Simulation summary

[r2SCAN ΔSCF on r2SCAN+rVV10 geometries] silicon (100) surface in the 2×1 reconstruction with one fluorine atom bonded to each dimer atom, O atom (in CO2; bonded to C, and to Si of the surface) of reacted CO2 (inserted into a surface Si-Si bond), coverage 0.85 per nm² (remark: not checked against measurements; other products may be lower): O 1s binding energy minus that of O bonded to C in gaseous CO2 = -3.06 eV, initial-state component of the O 1s binding energy shift with respect to O bound to C in gaseous CO2 = 0.34 eV, final-state relaxation contribution to the O 1s chemical shift from oxygen bonded to carbon in the free CO2 molecule = -3.40 eV
[r2SCAN ΔSCF] amorphous In-Ga oxide (In:Ga = 1:1), O atom (of a hydroxyl; neighbours In at 2.09 Å (which has 6 O), In at 2.23 Å (5 O); H at 0.980 Å; 0.98 Å from the defect) at interstitial H (charge -1; as a hydroxyl; nearest metals Ga at 2.4 Å, In at 2.5 Å, In at 2.6 Å, Ga at 2.6 Å and Ga at 2.8 Å) (remark: a learned potential made the glass; it may ionize in a larger cell; metals trap two of the electrons, and in HSE06 such forms are almost never as stable as charge +1; includes a lasting rearrangement of the glass; without the cell's charged background, about 0.2 eV higher per unit of positive charge): E_B(O 1s) − ⟨E_B(O 1s, defect-free film)⟩ = 0.13 eV
[r2SCAN ΔSCF on HSE06 geometries] SiO2/GaN stack with interfaces on the polar GaN faces, O atom (bonded to 1 Si at 1.62 Å and 1 Ga at 1.82 Å with an angle of 125°; 2.7 Å from the defect's centre; 1.0 Å into the amorphous SiO2 from the interface at the Ga face (0001) of GaN) at an O vacancy (charge 0; 0.7 Å into the amorphous SiO2 from the interface at the Ga face (0001) of GaN) in a stack (remark: atoms' shifts narrowly missed their lab check; one small model of the interface): oxygen 1s binding energy minus its average over the interior of the amorphous SiO2 lacking the defect = -1.73 eV
[LAK ΔSCF on r2SCAN geometries] amorphous In-Ga-Zn oxide (In:Ga:Zn = 5:1:3), O atom (neighbours Zn at 1.95 Å (which has 3 O), In at 2.10 Å (5 O), In at 2.28 Å (6 O), In at 2.32 Å (5 O); 2.02 Å from the defect) at an O vacancy holding one H (charge +1; as H on metal; the missing O was bonded to 2 In and 2 Zn; nearest metals Zn at 1.9 Å, Zn at 2.0 Å, In at 2.2 Å, In at 2.4 Å and Ga at 3.3 Å) (remark: not checked against measurements; a learned potential made the glass; without the cell's charged background, about 0.2 eV higher per unit of positive charge): E_B(O 1s) − ⟨E_B(O 1s, defect-free film)⟩ = -0.07 eV
[r2SCAN ΔSCF on HSE06 geometries] Si(001)–Si4O5N2 interface, O atom (bonded to 3 Si at 1.77 to 1.93 Å; 2.6 Å from the defect's centre; 0.6 Å into the Si from the interface) at interstitial H (charge +1; 0.1 Å into the Si from the interface) in a stack (remark: atoms' shifts narrowly missed their lab check; one small model of the interface; includes a wider rearrangement of the stack; atoms move off their sites): O 1s core-level shift (CLS) referenced to the same atom in the defect-free cell = 1.80 eV
[PBEsol ΔSCF on HSE06 geometries] amorphous Al2O3 with an amorphous ZrO2 overlayer, O atom (bonded to 4 Zr at 2.07 to 2.78 Å; 3.1 Å from the defect's centre; 5.9 Å into the amorphous ZrO2 from the other interface) at an O vacancy (charge +2; 5.7 Å into the amorphous ZrO2 from the interface) in a stack (remark: atoms' shifts narrowly missed their lab check; one small model of the interface; includes a wider rearrangement of the stack): oxygen 1s binding energy minus its average over the interior of the amorphous ZrO2 lacking the defect = 0.56 eV, initial-state part of ΔE_B(O 1s) w.r.t. the mean E_B of interior sites in amorphous ZrO2 with the defect absent = 0.56 eV, core-hole screening part of the oxygen 1s XPS peak shift from the mean position inside the defect-free amorphous ZrO2 layer = 0.00 eV
[r2SCAN ΔSCF on HSE06 geometries] amorphous InGaZn4O7 with an amorphous Al2O3 overlayer, O atom (bonded to 2 Al at 1.77 to 1.88 Å and 1 Ga at 1.85 Å; 4.7 Å from the defect's centre; 0.5 Å into the amorphous Al2O3 from the interface) at an O vacancy (charge 0; 1.4 Å into the amorphous InGaZn4O7 from the interface) in a stack (remark: atoms' shifts narrowly missed their lab check; one small model of the interface): O 1s core-level shift (CLS) referenced to the same atom in the defect-free cell = -0.01 eV
[r2SCAN ΔSCF on HSE06 geometries] amorphous InGaZn4O7 with an amorphous HfO2 overlayer, O atom (bonded to 1 Ga at 1.97 Å, 2 Zn at 1.98 to 2.06 Å and 1 In at 2.14 Å; 2.6 Å from the defect's centre; 3.5 Å into the amorphous InGaZn4O7 from the interface) at an O vacancy (charge 0; 2.7 Å into the amorphous InGaZn4O7 from the interface) in a stack (remark: atoms' shifts narrowly missed their lab check; one small model of the interface): oxygen 1s binding energy minus its average over the interior of the amorphous InGaZn4O7 lacking the defect = 0.09 eV
[HSE06 ΔSCF] amorphous InGaZnO4 with an amorphous Al2O3 overlayer, O atom (bonded to 1 O at 1.45 Å and 2 Zn at 2.15 to 2.17 Å; bonded to the added O; 5.4 Å into the amorphous InGaZnO4 from the interface) at interstitial O (charge 0; 5.3 Å into the amorphous InGaZnO4 from the interface) in a stack (remark: atoms' shifts narrowly missed their lab check; one small model of the interface; includes a wider rearrangement of the stack): O 1s core-level shift (CLS) referenced to the same atom in the defect-free cell = 1.58 eV
[PBEsol ΔSCF on r2SCAN geometries] cubic scandium sesquioxide (Ia-3), zirconium–fluorine defect pair (Zr_{Sc}–F_{O}), charge 0, on the Sc site with 6 O at 2.08 to 2.16 Å, atom: O with 3 Sc at 2.13 to 2.17 Å, 1 Zr at 2.15 Å and 1 F at 2.76 Å, 2.2 Å from the defect (remark: such values missed their lab check): O 1s XPS chemical shift relative to the defect-free host = 0.33 eV
[PBEsol ΔSCF on r2SCAN+rVV10 geometries] SiO2 (amorphous, Si-CH3 coverage 4.1 nm⁻²), O atom (bonded to H, and to Si of the surface) of intact adsorbed OH, coverage 0.69 per nm² (remark: not checked against measurements; one small patch, and a learned potential made the glass; at best metastable, as a reacted form is lower; a bond of the surface opens): XPS chemical shift of O 1s vs. O bonded to 2 H in H2O(g) = -2.55 eV
[HSE06 ΔSCF on r2SCAN geometries] glassy Ga2O3, O atom (neighbours Ga at 1.82 Å (which has 4 O), Ga at 1.94 Å (5 O), Ga at 1.98 Å (6 O); 2.28 Å from the defect) at an O vacancy (charge +2; the missing O was bonded to 3 Ga; nearest metals Ga at 2.1 Å, Ga at 2.1 Å, Ga at 2.2 Å, Ga at 3.1 Å and Ga at 3.1 Å) (remark: not checked against measurements; a learned potential made the glass; without the cell's charged background, about 0.2 eV higher per unit of positive charge): E_B(O 1s) − ⟨E_B(O 1s, defect-free film)⟩ = 0.78 eV
[PBEsol ΔSCF on HSE06 geometries] SiO2/Al0.25Ga0.75N stack with interfaces on the polar Al0.25Ga0.75N faces, added O atom (bonded to 1 Al at 1.80 Å and 2 Ga at 1.90 to 1.92 Å; 1.1 Å into the Al0.25Ga0.75N from the interface at the N face (000-1) of Al0.25Ga0.75N) at an N dangling bond (backed by two Ga and one Al) with O in place of the N (charge 0; 1.1 Å into the Al0.25Ga0.75N from the interface at the N face (000-1) of Al0.25Ga0.75N) in a stack (remark: atoms' shifts narrowly missed their lab check; one small model of the interface; includes this model's interface dipole): oxygen 1s binding energy minus its average over the interior of the amorphous SiO2 lacking the defect = -0.22 eV, initial-state part of ΔE_B(O 1s) w.r.t. the mean E_B of interior sites in amorphous SiO2 with the defect absent = 1.11 eV, core-hole screening part of the oxygen 1s XPS peak shift from the mean position inside the defect-free amorphous SiO2 layer = -1.33 eV
[HSE06 ΔSCF on r2SCAN geometries] amorphous multicomponent oxide with In, Ga and Zn cations in a mole ratio of 1:3:6, O atom (neighbours Ga at 1.94 Å (which has 4 O), Zn at 2.00 Å (5 O), Zn at 2.03 Å (4 O), In at 2.17 Å (5 O); 2.52 Å from the defect) at an O vacancy (charge +2; the missing O was bonded to 1 In, 1 Ga and 2 Zn; nearest metals Ga at 2.2 Å, Zn at 2.2 Å, Zn at 2.3 Å, In at 2.5 Å and Zn at 2.9 Å) (remark: not checked against measurements; a learned potential made the glass; without the cell's charged background, about 0.2 eV higher per unit of positive charge): E_B(O 1s) − ⟨E_B(O 1s, defect-free film)⟩ = 0.91 eV
[r2SCAN ΔSCF] amorphous multicomponent oxide with In, Ga and Zn cations in a mole ratio of 3:2:1, O atom (of those within 4 Å) whose 1s level changes most at an O vacancy (charge 0) (remark: not checked against measurements; a learned potential made the glass; some sites may ionize in a larger cell; some sites aren't minima in HSE06; some sites include a lasting rearrangement of the glass): average O 1s binding energy shift of the 7 O atoms coordinated by 1 In, 1 Ga and 1 Zn, with respect to the O average in the defect-free film = -0.12 eV
[HSE06 ΔSCF] Si0.75Ge0.25(001) channel strained to Si with HfO2/SiO2 as gate dielectric, O atom (bonded to 3 Si at 1.77 to 1.89 Å; 2.3 Å from the defect's centre; 1.9 Å into the amorphous SiO2 from the Si0.75Ge0.25/SiO2 interface at the channel's upper face) at a Si dangling bond (backed by one Ge, one O and one Si) with added S (charge +1; at the Si0.75Ge0.25/SiO2 interface at the channel's upper face) in a stack (remark: atoms' shifts narrowly missed their lab check; one small model of the interface; the alloy is an ordered stand-in; the defect has rebonded away from its first site): O 1s core-level shift (CLS) referenced to the same atom in the defect-free cell = 1.73 eV
[PBEsol ΔSCF on r2SCAN+rVV10 geometries] bare, unpassivated (10-10) AlN, O atom (in C12H10Co2O6; bonded to C, and to Al of the surface; O-C 1.19 Å, O-surface Al 2.02 Å) of reacted dicobalt hexacarbonyl tert-butylacetylene (rearranged), coverage 0.59 per nm² (remark: not checked against measurements; other products may be lower; less sure, as electrons probably drifted into a level that the hole pulls down): core-level O 1s binding-energy shift (relative to O bonded to C in gaseous CCTBA) = -0.82 eV
[r2SCAN ΔSCF] amorphous multicomponent oxide with In, Ga and Zn cations in a mole ratio of 2:3:1, O atom (neighbours Ga at 1.88 Å (which has 5 O), Zn at 1.97 Å (4 O), Zn at 2.01 Å (4 O), Ga at 2.06 Å (5 O)), defect-free, quenched sample 5 (remark: not checked against measurements; a learned potential made the glass): E_B(O 1s) − ⟨E_B(O 1s, defect-free film)⟩ = 0.27 eV
[LAK ΔSCF on r2SCAN geometries] orthorhombic Hf0.5Zr0.5O2 between W(001) electrodes with 6.0 more O per nm², O atom (bonded to 2 W at 2.03 to 2.45 Å and 2 Hf at 2.12 to 2.35 Å; 2.4 Å from the defect's centre; 1.7 Å into the orthorhombic Hf0.5Zr0.5O2 from the electrode's outer plane that the polarization points away from) at interstitial H (0.9 Å outside the electrode's outer plane that the polarization points away from) in a stack (remark: atoms' shifts narrowly missed their lab check; one small model of the interface; the stack has a lower, rebuilt form): O 1s core-level shift (CLS) referenced to the same atom in the defect-free cell = -0.11 eV
[LAK ΔSCF on r2SCAN geometries] amorphous multicomponent oxide with In, Ga and Zn cations in a mole ratio of 3:1:1, hydroxyl's O at an O vacancy holding two H (charge +2) (remark: a learned potential made the glass; without the cell's charged background, about 0.2 eV higher per unit of positive charge; some sites include a lasting rearrangement of the glass): O 1s BE shift vs. the defect-free film's O mean (average of 8 sites) = 1.60 eV, ΔBE(O 1s) relative to the O mean in the defect-free film (min of 8 sites) = 0.67 eV, O 1s BE shift vs. the defect-free film's O mean (highest of 8 sites) = 2.15 eV
[HSE06 ΔSCF on r2SCAN geometries] cubic yttrium sesquioxide (Ia-3), oxygen–aluminum defect pair (O_{i}–Al_{Y}), charge +2, on the Y site with 6 O at 2.25 to 2.33 Å, atom: O with 2 O at 1.46 to 1.47 Å and 1 Al at 1.93 Å, part of the defect (remark: such values missed their lab check): O 1s XPS chemical shift relative to the defect-free host = 7.01 eV
[LAK ΔSCF on r2SCAN geometries] amorphous HfO2 capacitor with TaN(001) electrodes and 4.8 excess O atoms per nm², O atom (bonded to 1 Al at 1.78 Å and 2 Hf at 2.03 to 2.15 Å; bonded to the added Al; 1.7 Å into the amorphous HfO2 from the electrode's outer plane) at Al on Ta's site (in the electrode's outer plane) in a stack (remark: atoms' shifts narrowly missed their lab check; one small model of the interface; the stack has a lower, rebuilt form; the shift's zero is unsure by a few tenths of an eV): O 1s binding energy shift with respect to the average in defect-free amorphous HfO2 at 3–5.5 Å from the metal = 0.05 eV
[r2SCAN ΔSCF on HSE06 geometries] Si(001)–SiO2 interface, O atom (bonded to 2 Si at 1.64 to 1.65 Å with an angle of 136°; 3.5 Å from the defect's centre; 0.2 Å into the amorphous SiO2 from the interface) at a Si dangling bond (backed by three Si, a centre of the Pb family) (charge -1; 0.8 Å into the Si from the interface) in a stack (remark: atoms' shifts narrowly missed their lab check; one small model of the interface): O 1s core-level shift (CLS) referenced to the same atom in the defect-free cell = -0.74 eV
[HSE06 ΔSCF on r2SCAN+rVV10 geometries] bare β-Si3N4(10-10), O atom (bonded to C) of intact adsorbed CO, coverage 0.76 per nm² (remark: not checked against measurements; a bond of the surface opens; less sure, as electrons probably drifted into a level that the hole pulls down): O 1s binding energy minus that of O bonded to C in gaseous CO = -5.34 eV
[HSE06 ΔSCF] amorphous HfO2 on amorphous In3GaZn2O8, O atom (bonded to 3 Hf at 2.04 to 2.31 Å; 5.0 Å from the defect's centre; 4.2 Å into the amorphous HfO2 from the interface) at an O vacancy (charge 0; 0.4 Å into the amorphous HfO2 from the interface) in a stack (remark: atoms' shifts narrowly missed their lab check; one small model of the interface): O 1s core-level shift (CLS) referenced to the same atom in the defect-free cell = 0.06 eV
[PBEsol ΔSCF on HSE06 geometries] amorphous InGaZnO4 with an amorphous HfO2 overlayer, O atom (bonded to 3 Hf at 2.10 to 2.13 Å; 4.4 Å from the defect's centre; 4.4 Å into the amorphous HfO2 from the interface) at interstitial O (charge -2; 5.8 Å into the amorphous HfO2 from the interface) in a stack (remark: atoms' shifts narrowly missed their lab check; one small model of the interface; includes a wider rearrangement of the stack; atoms move off their sites): oxygen 1s binding energy minus its average over the interior of the amorphous HfO2 lacking the defect = 0.11 eV, initial-state part of ΔE_B(O 1s) w.r.t. the mean E_B of interior sites in amorphous HfO2 with the defect absent = 0.11 eV, core-hole screening part of the oxygen 1s XPS peak shift from the mean position inside the defect-free amorphous HfO2 layer = 0.00 eV
[HSE06 ΔSCF on r2SCAN+rVV10 geometries] amorphous InGaZnO4 bearing 6.9 OH groups per square nanometer, O atom (in C5H14NOSn; bonded to H and Sn; donating an H bond to O) of the adsorbed product of the step O-Sn(iPr)(NMe2)2* + H2O → O-Sn(iPr)(NMe2)(OH)* + HNMe2 (earlier: Sn(iPr)(NMe2)3 binds at O-H and loses NMe2 as HNMe2), coverage 0.86 per nm² (remark: not checked against measurements; one small patch, and a learned potential made the glass; the surface is metastable, as it has a lower form; the product may have lower forms): XPS chemical shift of O 1s vs. O bonded to 2 H in H2O(g) = -4.32 eV
[HSE06 ΔSCF] amorphous SiO2 with an amorphous Hf0.5Zr0.5O2 overlayer, O atom (bonded to 2 Hf at 2.04 to 2.21 Å and 1 Zr at 2.06 Å; 5.1 Å from the defect's centre; 2.8 Å into the amorphous Hf0.5Zr0.5O2 from the interface) at an O vacancy (charge -2; 5.6 Å into the amorphous Hf0.5Zr0.5O2 from the interface) in a stack (remark: atoms' shifts narrowly missed their lab check; one small model of the interface; includes a wider rearrangement of the stack): O 1s core-level shift (CLS) referenced to the same atom in the defect-free cell = -0.26 eV
[r2SCAN ΔSCF on HSE06 geometries] amorphous InGaZnO4 with an amorphous SiO2 overlayer, O atom (bonded to 1 H at 0.99 Å, 1 Si at 1.69 Å and 1 Zn at 2.05 Å; bonded to the added H; 0.2 Å into the amorphous InGaZnO4 from the interface) at an O vacancy with added H and F (charge +2; 0.3 Å into the amorphous InGaZnO4 from the interface) in a stack (remark: atoms' shifts narrowly missed their lab check; one small model of the interface; includes a wider rearrangement of the stack): O 1s core-level shift (CLS) referenced to the same atom in the defect-free cell = 2.85 eV
[HSE06 ΔSCF on r2SCAN geometries] amorphous gallium-zinc oxide (1:2 Ga:Zn), O atom (neighbours Ga at 1.87 Å (which has 4 O), Ga at 1.91 Å (4 O), Ga at 2.01 Å (5 O), Zn at 2.37 Å (4 O); 2.94 Å from the defect) at an O vacancy (charge 0; the missing O was bonded to 1 Ga and 2 Zn; nearest metals Ga at 1.5 Å, Zn at 1.5 Å, Zn at 1.9 Å, Ga at 3.0 Å and Zn at 3.3 Å) (remark: not checked against measurements; a learned potential made the glass): E_B(O 1s) − ⟨E_B(O 1s, defect-free film)⟩ = 0.67 eV
[HSE06 ΔSCF on r2SCAN geometries] amorphous indium-gallium oxide (1:2 In:Ga), O atom (neighbours Ga at 1.85 Å (which has 4 O), In at 2.10 Å (5 O), In at 2.16 Å (5 O)), defect-free, quenched sample 5 (remark: not checked against measurements; a learned potential made the glass): E_B(O 1s) − ⟨E_B(O 1s, defect-free film)⟩ = 0.26 eV
[PBEsol ΔSCF on HSE06 geometries] Al2O3 on GaN(0001), O atom (bonded to 4 Ga at 1.97 to 2.19 Å; 0.1 Å from the defect's centre; 1.5 Å into the GaN from the interface at the Ga face (0001) of GaN) at an N vacancy (charge +1; 1.5 Å into the GaN from the interface at the Ga face (0001) of GaN) in a stack (remark: atoms' shifts narrowly missed their lab check; one small model of the interface; the glass has partly ordered; includes a wider rearrangement of the stack; atoms move off their sites; includes this model's interface dipole): oxygen 1s binding energy minus its average over the interior of the amorphous Al2O3 lacking the defect = 0.23 eV, initial-state part of ΔE_B(O 1s) w.r.t. the mean E_B of interior sites in amorphous Al2O3 with the defect absent = 1.71 eV, core-hole screening part of the oxygen 1s XPS peak shift from the mean position inside the defect-free amorphous Al2O3 layer = -1.48 eV